{"formula": "AgAu2TeSe3I", "sg": "Cm, #8", "xc": "PBEsol", "hole mass (harmonic mean over directions) [m_e]": 0.568}